Task: estimate the r²SCAN+rVV10 shifted to the HSE06 gap result for SrPuCl4 [C2/c].
Answer: refractive index at long wavelengths 2.01, electronic permittivity 4.02, refractive index at 589 nm 2.20, birefringence at long wavelengths 0.372, birefringence at 589 nm 0.751 and onset of direct absorption at 1 per μm 1.67 eV

Q: What does r2SCAN give for ZrTaMn4 [R3m]?
A: The site moments (Zr) is -0.42 μB and the site moments (Ta) is -0.68 μB.

Task: estimate the r2SCAN result for Y2MgSe3 [I4/mmm].
Answer: interband ε2 (0.5 eV) 3.5, interband ε2 (0.75 eV) 24, interband ε2 (1 eV) 11, interband ε2 (1.25 eV) 4.9, interband ε2 (1.5 eV) 3.9 and interband ε2 (2 eV) 6.8

Q: What does r2SCAN give for TiIn [Pmma]?
A: The electrons per atom (filled shells, Ti 3d) is 2.9, the band centre from the Fermi level (filled shells, Ti 3d) is -1.55 eV, the electrons per atom (filled shells, In 5s) is 1.1, the band centre from the Fermi level (filled shells, In 5s) is -6.51 eV, the electrons per atom (filled shells, In 5p) is 2.4 and the band centre from the Fermi level (filled shells, In 5p) is -3.36 eV.

Task: estimate the r2SCAN result for Ca3Pt2Zn4 [C2/m] (remark: metallic, and in good metals electrons carry most of the heat).
Answer: bulk over shear modulus 2.85, longitudinal sound speed 3.35 km/s, transverse sound speed 1.63 km/s, mean sound speed 1.84 km/s, Debye temperature 199 K and minimum lattice thermal conductivity 0.49 W/(m K)

Q: What does r2SCAN give for Sr2YRh4Sn3 [P-4m2]?
A: The mean Bader basin volume (Sr) is 19.3 Å³, the mean Bader basin volume (Y) is 16.1 Å³, the mean Bader basin volume (Rh) is 25.4 Å³ and the mean Bader basin volume (Sn) is 24.0 Å³.

Q: What does r²SCAN shifted to the HSE06 gap give for RbDyO2 [R-3m]?
A: The refractive index at long wavelengths is 1.83, the electronic permittivity is 3.35, the refractive index at 589 nm is 1.86, the birefringence at long wavelengths is 0.062, the birefringence at 589 nm is 0.066 and the Abbe number is 42.

Q: What does r²SCAN+rVV10 shifted to the HSE06 gap give for BaCaPI [R3m]?
A: The refractive index at 589 nm (across c) is 2.68 and the refractive index at 589 nm (along c) is 2.63.

Q: What does r2SCAN give for Na2YCuF8 [P-1]?
A: The volume is 13.7 Å³/atom.

Q: What does r2SCAN give for HfTi2Ni2Pd2As4 [Pm]?
A: The states at the Fermi level per eV per atom of its element (Hf 5d) is 0.16, the states at the Fermi level per eV per atom of its element (Ti 3d) is 0.37, the states at the Fermi level per eV per atom of its element (Ni 3d) is 0.16, the states at the Fermi level per eV per atom of its element (Pd 4d) is 0.063, the states at the Fermi level per eV per atom of its element (As 4s) is 0.005 and the states at the Fermi level per eV per atom of its element (As 4p) is 0.065.

Q: What does r²SCAN+U+rVV10 give for Ni(AsF6)2 [P-1]?
A: The field gradient Vzz (Ni) is -0.43 ×10²¹ V/m², the field gradient's asymmetry (Ni) is 0.93, the quadrupole coupling size (Ni) is 1.67 MHz, the highest NQR line (Ni) is 0.947 MHz, the field gradient Vzz (As) is 3.54 ×10²¹ V/m² and the field gradient's asymmetry (As) is 0.17.

Q: What does r2SCAN give for Sc2Ni3IrSi4 [P-4m2]?
A: The mean Bader basin volume (Sc) is 10.8 Å³, the mean Bader basin volume (Ni) is 14.6 Å³, the mean Bader basin volume (Ir) is 22.8 Å³ and the mean Bader basin volume (Si) is 13.0 Å³.

Q: What does r2SCAN give for Zn2SiO4 [I-42d]?
A: The bulk over shear modulus is 3.20, the longitudinal sound speed is 6.73 km/s, the transverse sound speed is 3.16 km/s, the mean sound speed is 3.56 km/s, the Debye temperature is 472 K and the minimum lattice thermal conductivity is 1.4 W/(m K).
As measured, Zn2SiO4 (willemite, R-3) has a Debye temperature of 815 K (298 K, calorimetric, effective value from room-temperature heat capacity).

Q: What does r2SCAN give for Ba3In11 [Immm]?
A: The states at the Fermi level per eV per atom of its element (Ba 5d) is 0.44, the states at the Fermi level per eV per atom of its element (In 5s) is 0.087 and the states at the Fermi level per eV per atom of its element (In 5p) is 0.30.

Task: estimate the HSE06 result for LiCoPtS4 [Imma].
Answer: calculated band gap 1.58 eV

Task: estimate the r2SCAN result for HfW3Fe8 [P3m1].
Answer: formation energy 0.07 eV/atom

Q: What does r2SCAN give for KRhUS3 [Cmcm]?
A: The magnetisation is 0.085 T and the spin polarisation at Fermi level is 56 %.

Q: What does r2SCAN give for ZrRu3Al2 [P4/mmm]?
A: The colour CIELAB (L*) is 70, the colour CIELAB (a*) is 1, the colour CIELAB (b*) is -7 and the colour CIELAB (C*) is 7.

Q: What does r2SCAN give for Ti3Rh4In [Pmma]?
A: The colour CIELAB (L*) is 75, the colour CIELAB (a*) is 0.00, the colour CIELAB (b*) is -4 and the colour CIELAB (C*) is 4.

Q: What does r²SCAN + SOC give for Mn3Co [Cmcm]?
A: The spin magnetisation is 1.01 T.

Q: What does r²SCAN+rVV10 give for 121Sb Mössbauer spectroscopy of BiSbO3 [Pnnm]?
A: The isomer shift against InSb (Sb) is -2.47 mm/s, the quadrupole coupling (Sb) is 17.34 mm/s, the field gradient Vzz (Sb) is -39.5 ×10²¹ V/m² and the field gradient's asymmetry (Sb) is 0.39.

Task: estimate the r2SCAN result for Sc9Al3O2 [P-3m1].
Answer: magnetisation 0.17 T and spin polarisation at Fermi level 13 %

Task: estimate the r²SCAN+rVV10 shifted to the HSE06 gap result for C13H8BrNOS [P2_1].
Answer: refractive index at long wavelengths 1.93, electronic permittivity 3.71, refractive index at 589 nm 2.02, birefringence at long wavelengths 0.445, birefringence at 589 nm 0.549 and Abbe number 12

Task: estimate the HSE06 result for CuP4O11 [P-1].
Answer: sizes of the largest moments within atomic spheres (Cu) 0.83 μB

Task: estimate the r2SCAN result for MgAg4Ga3 [C2/m].
Answer: absorption of a small sphere in water (400 to 700 nm) 9.9 μm²/μm³ and absorption of a small sphere in water (700 to 1350 nm) 2.1 μm²/μm³

Task: estimate the r2SCAN result for Mg2MnRuAs2 [Ibam].
Answer: field gradient Vzz (Mg) -1.66 ×10²¹ V/m², field gradient's asymmetry (Mg) 0.11, quadrupole coupling size (Mg) 7.96 MHz, highest NQR line (Mg) 2.38 MHz, field gradient Vzz (Mn) -3.06 ×10²¹ V/m² and field gradient's asymmetry (Mn) 0.79

Q: What does r2SCAN give for SrPt3Si [C2/m]?
A: The electrons per atom (filled shells, Pt 5d) is 9.1, the band centre from the Fermi level (filled shells, Pt 5d) is -3.56 eV, the electrons per atom (filled shells, Si 3p) is 2.9 and the band centre from the Fermi level (filled shells, Si 3p) is -4.75 eV.

Q: What does r2SCAN give for TiMo2C2 [C2/c]?
A: The nearest neighbours (Mo–C) is 2.07 Å and the nearest neighbours (Ti–C) is 2.07 Å.

Q: What does r2SCAN give for Sr2NpO2N2 [I4/mmm]?
A: The mean Bader charge (Sr) is 1.58 e, the mean Bader charge (Np) is 2.43 e, the mean Bader charge (O) is -1.35 e and the mean Bader charge (N) is -1.44 e.

Task: estimate the r2SCAN result for FePt2Cu [Pmmm].
Answer: log moment slope with log volume 0.36 and hydrostatic bulk modulus 218 GPa

Q: What does r2SCAN give for K3Ba2RuO6 [C2/m]?
A: The electrons per atom (filled shells, K 3p) is 5.9, the band centre from the valence band top (filled shells, K 3p) is -13.57 eV, the electrons per atom (filled shells, Ba 5p) is 5.8, the band centre from the valence band top (filled shells, Ba 5p) is -11.47 eV, the electrons per atom (filled shells, Ru 4d) is 5.6 and the band centre from the valence band top (filled shells, Ru 4d) is -3.75 eV.

Q: What does r²SCAN+rVV10 give for HfTe2 [P6_3mc]?
A: The wavelength (dip in reflectance) is 440 nm and the reflectance (dip in reflectance) is 22 %.